When hcp Ru (11$\bar{2}$4)[1$\bar{1}$00] symmetric tilt grain boundary containing W (most stable site, one solute atom per 0.65 nm²) is calculated with r2SCAN, the shortest W-Ru distance from the solute is 2.61 Å, the Bader charge of the W solute is 0.90 e and the Voronoi volume of the W solute is 15.0 Å³.

When CpH adsorbed on W(110) is calculated with optB88-vdW//rev-vdW-DF2 (remark: the same calculation in rev-vdW-DF2 missed its lab check on binding energies), the harmonic free energy of adsorption at 10 Pa (200 °C) is -1.08 eV, the harmonic free energy of adsorption at 10 Pa (300 °C) is -0.80 eV and the harmonic free energy of adsorption at 10 Pa (400 °C) is -0.52 eV.

When a surface Al atom (bonded to 6 Ni and 4 Al, and to Cl of the adsorbate; level with the adsorbate-free surface's top heavy atom; one of 4 alike) beside reacted Cl2 (split into 2 × Cl (on Al and Ni)) on bare NiAl(110) (coverage 1.08 per nm²) is calculated with RPBE ΔSCF on r2SCAN+rVV10 geometries (remark: its lab check passed, but had no case like this; its calibration, in a metal, may not carry over; other products may be lower), the core-level Al 2p3/2 binding energy (from the Fermi level, calibrated to one measured line) is 72.65 eV.

We ran optB88-vdW//rev-vdW-DF2 on the reaction Si3H8* → SiH3SiH2SiH2* + H* on Si-terminated Mo3Si(110) (remark: not checked against measurements; an adsorbate has partly split) and found that its reaction energy (each species adsorbed separately) is 0.04 eV.

When adsorbed CH$_{2}$C(O)CHCHCHC on Rh(211) is calculated with rev-vdW-DF2, the net Bader charge on the adsorbate is -0.86 e, the work function change on adsorption (one adsorbate per 1.07 nm²) is -0.31 eV and the highest harmonic wavenumber of the adsorbate is 3099 cm-1.

We ran HSE06 on r2SCAN geometries on an In atom (bonded to 6 O; 3.26 Å from the defect) at interstitial H (charge -1; as H on metal; nearest metals Ga at 1.7 Å, In at 1.8 Å, Zn at 2.7 Å, In at 3.2 Å and In at 3.3 Å) in amorphous In-Ga-Zn-O (In:Ga:Zn = 3:1:1) (remark: such values missed their lab check, which had only other elements; a learned potential made the glass; usually not the lowest form at this charge) and found that its quadrupole coupling C_Q of ¹¹⁵In is 206 MHz.

When the unimolecular decomposition GeFCl⁻ → F + GeCl⁻ in vacuum is calculated with ωB97M-V//ωB97X-D3(BJ) (remark: not checked against measurements), the dissociation energy at 0 K is 5.30 eV.

When an O atom (in O3Ru; bonded to Ru, and to Pt of the surface; one of 2 alike) of the adsorbed product of the step RuO4 → RuO3* + O* on bare Pt(111) (coverage 0.94 per nm²) is calculated with r2SCAN ΔSCF on r2SCAN+rVV10 geometries (remark: not checked against measurements; the program warned about the relaxation's electronic state; the product may have lower forms), the core-level O 1s binding-energy shift (relative to O bonded to Ru in gaseous RuO4, after adding the adsorbate-free surface's work function) is -3.77 eV, the initial-state part of the O 1s shift (relative to O bonded to Ru in gaseous RuO4, after adding the adsorbate-free surface's work function) is -0.28 eV and the final-state (screening) part of the O 1s shift (relative to O bonded to Ru in gaseous RuO4, after adding the adsorbate-free surface's work function) is -3.49 eV.

When body-centered cubic Mg (r2SCAN structure) is calculated with PBEsol + Boltzmann transport with a constant mean free path (remark: not checked against measurements; the lattice has imaginary phonons at 295 K in one or more functionals), the transverse orbital magnetoresistance Δρ/ρ (averaged over three axes, with field times mean free path at 100 T nm) is 1.2 %, the transverse orbital magnetoresistance Δρ/ρ (averaged over three axes, with field times mean free path at 1000 T nm) is 35 %, the longitudinal orbital magnetoresistance Δρ/ρ (averaged over three axes, with field times mean free path at 100 T nm) is 0.82 % and the longitudinal orbital magnetoresistance Δρ/ρ (averaged over three axes, with field times mean free path at 1000 T nm) is 23 %.

We ran PBEsol ΔSCF on HSE06 geometries on a Zr atom (bonded to 6 O at 2.01 to 2.29 Å; 2.2 Å from the defect's centre; 3.7 Å into the orthorhombic Hf0.5Zr0.5O2 from the interface) at an O vacancy (charge +1; spin moment 1 μB; 3.0 Å into the orthorhombic Hf0.5Zr0.5O2 from the interface) in a stack of amorphous SiO$_{2}$ with an orthorhombic Hf$_{0.5}$Zr$_{0.5}$O$_{2}$(100) overlayer (remark: atoms' shifts narrowly missed their lab check; one small model of the interface; the alloy is an ordered stand-in) and found that its initial-state part of the Zr 3d shift (relative to the same atom without the defect) is 0.07 eV.

We ran r2SCAN+rVV10//rev-vdW-DF2 on CH3CHC adsorbed on N/Ti-terminated TiN(100) (remark: the same calculation in rev-vdW-DF2 missed its lab check) and found that its formation energy (against CH4(g) and H2(g)) is 4.08 eV.

When the polar Pca2₁ phase of Hf$_{0.5}$Zr$_{0.5}$O$_{2}$ with 12.5 cat.% Yb and compensating vacancies on 3.12% of O sites (stress-free, one quasi-random Hf14Zr14Yb4O62 cell, single domain, axis 1 the long one and 3 along the polarization as counted from fluorite) is calculated with HSE06 (remark: not checked against measurements), the piezoelectric constant e31 is -0.10 C/m², the piezoelectric constant e32 is -0.96 C/m², the piezoelectric constant e15 is 0.17 C/m² and the piezoelectric constant e24 is 0.66 C/m².

We ran LAK on r2SCAN geometries on an In atom (bonded to 6 O; 2.83 Å from the defect) at interstitial H (charge +1; as a hydroxyl; nearest metals Ga at 2.3 Å, Ga at 2.6 Å, In at 2.8 Å, In at 3.1 Å and In at 3.1 Å) in InGaZnO$_{4}$ (amorphous, quench rate = 3 K/ps) (remark: such values missed their lab check, which had only other elements; a learned potential made the glass) and found that its quadrupole coupling C_Q of ¹¹⁵In is -272 MHz.

When fluorite-type LuH2 (Fm-3m) (r2SCAN structure) is calculated with LAK + Boltzmann transport with a constant mean free path (remark: the same calculation in r2SCAN missed its lab check), the ordinary weak-field Hall coefficient at 295 K (negative if electron-like) is 0.138 ×10⁻¹⁰ m³/C.

We ran ωB97M-V/C-PCM//B3LYP-D4 on the aqueous cleavage of the Si-H bond of Si(SiH3)(PH2)(OH)-H (a cluster model of silicon with phosphorus) by OH⁻ (3 further explicit waters, etchant at 1 mol/L, associative path) (remark: this method missed its lab check) and found that its Gibbs energy of the reactant complex relative to the separated reactants (25 °C) is -20.0 kJ/mol, its Gibbs energy of the first transition state relative to the separated reactants (Si-O forms and H transfer, 25 °C) is 31.7 kJ/mol, its Gibbs energy of the first intermediate relative to the separated reactants (adduct, 25 °C) is -5.5 kJ/mol, its Gibbs energy of the second transition state relative to the separated reactants (Si-H breaks, 25 °C) is 31.4 kJ/mol, its Gibbs energy of the second intermediate relative to the separated reactants (with the bond broken and a new group on the center, 25 °C) is 12.7 kJ/mol and its Gibbs energy of the third transition state relative to the separated reactants (H transfer, 25 °C) is 13.3 kJ/mol.

When an O atom (bonded to 3 In and 1 Zn; 3.24 Å from the defect) at an O vacancy holding two H (charge 0; as two H on metals; the missing O was bonded to 3 In and 1 Zn; nearest metals In at 2.0 Å, In at 2.5 Å, Zn at 2.5 Å, In at 2.7 Å and In at 2.8 Å) in amorphous In-Ga-Zn-O (In:Ga:Zn = 5:1:3) is calculated with HSE06 on r2SCAN geometries (remark: such values missed their lab check; a learned potential made the glass; includes a lasting rearrangement of the glass), the quadrupole coupling C_Q of ¹⁷O is 1.37 MHz.

When the band of the Si-Cl stretch of Cl bonded to Si (mixed with the motion of the slab's own bonds; one mode per cell) on Si(111) with a full monolayer of Cl in on-top sites (1.2 nm² cell) is calculated with r2SCAN+rVV10 (remark: not checked against measurements; this method's intensities are noisy on Si and Ge, and weak ones by twofold or more), the infrared intensity (per cell, field normal to the surface) is 79 km/mol.

When a two-atom system of uncharged K and La in free space (lowest electronic state found, relative to the separate atoms) is calculated with scalar-relativistic r2SCAN (remark: not checked against measurements; r2SCAN's free La atom has a configuration that isn't the lowest in CCSD(T)), the interaction energy (2.8 Å apart) is 0.021 eV and the interaction energy (3 Å apart) is -0.247 eV.

We ran B2GP-PLYP-D3(BJ)//ωB97X-D3(BJ) on dissociative ionization of gaseous Ru(O$_{2}$CH) by electron impact yielding Ru⁺ + O$_{2}$CH + 2 e⁻ (remark: not checked against measurements; an atom's spin-orbit lowering may be too small) and found that its thermochemical threshold energy at 0 K is 11.04 eV.

We ran HSE06 on r2SCAN geometries on an O atom (bonded to 4 Ga; 2.90 Å from the defect) at an O vacancy (charge +2; the missing O was bonded to 3 Ga; nearest metals Ga at 2.3 Å, Ga at 2.4 Å, Ga at 2.7 Å, Ga at 3.0 Å and Ga at 3.3 Å) in amorphous Ga$_{2}$O$_{3}$ (remark: such values missed their lab check; a learned potential made the glass) and found that its quadrupole coupling C_Q of ¹⁷O is 3.25 MHz.

We ran r2SCAN+rVV10 on the reaction O-[C3H9Si]* + Ru(EtCp)(dmpd) → O-Ru(EtCp)* + [C3H9Si]dmpd (Ru(EtCp)(dmpd) = (2,4-dimethylpentadienyl)(ethylcyclopentadienyl)ruthenium) at a full inhibitor layer of (dimethylamino)trimethylsilane (bound by SiMe3(NMe2) + H* → SiC3H9* + C2H7N; 2.8 per nm²), less one molecule per cell, on amorphous SiO2 with 4.1 OH per nm² (1.45 nm² cell) (remark: not checked against measurements; one patch of a glass that a learned potential made; the separated products may be too high; the slab has a lower form) and found that its reaction energy (from the separated reactants to the separated products) is 2.96 eV.

We ran r2SCAN + one-dimensional multiphonon theory with HSE06 coupling on the F-H pair ($\mathrm{F_{O}}$–$\mathrm{H_{i}}$) in monoclinic HfO$_{2}$ (on the O site with 3 Hf neighbours at a mean 2.08 Å, net spin 1 μB at charge +1 and 0 μB at charge 0, in a metastable form at charge +1) (remark: one charge is never the lowest (negative U); one vibration describes it poorly; other routes probably dominate; depends on where the coupling is taken; such values missed their lab check badly, and real capture can be far faster) and found that its direct multiphonon capture cross-section at 300 K (electron capture at charge +1) is 8.4e-15 cm².

When an O atom (bonded to 3 In; 3.95 Å from the defect) at interstitial H (charge -1; as H on metal; nearest metals Ga at 1.5 Å, Ga at 2.6 Å, Ga at 2.9 Å, In at 2.9 Å and In at 3.3 Å) in amorphous In-Ga mixed oxide with a molar In-to-Ga ratio of 2:1 is calculated with LAK on r2SCAN geometries (remark: such values missed their lab check; a learned potential made the glass; usually not the lowest form at this charge; includes a lasting rearrangement of the glass), the quadrupole coupling C_Q of ¹⁷O is 4.66 MHz.

When KNbO$_{3}$ crystallized in a perovskite lattice ((001) film at -2% biaxial strain, space group P4mm) is calculated with LDA (remark: not checked against measurements), the strain energy relative to the stress-free cell is 42.2 meV per formula unit and the mean in-plane stress (positive if tensile) is -6.6 GPa.